DFT results

| crystal | symmetry | theory | result |
|---|---|---|---|
| Ti$_3$MoC$_3$ | Cmcm, no. 63 | r2SCAN | compression modulus 246 GPa |
| Ga$_2$Al$_2$SnSb$_2$Se | Fmm2, no. 42 | r2SCAN+rVV10 | magnetization M 0.00 μB per atom |
| RbNa3Hg4 | Pmma | r2SCAN | mass density 6.64 g/cc; decomposition energy (negative if stable) 22 meV per atom; atomisation energy per atom 0.97 eV per atom; DOS at the Fermi level 0.35 per eV per atom |
| PbGe(BO3)2 | R-3 | r2SCAN | calculated VBM–CBM gap 4.51 eV |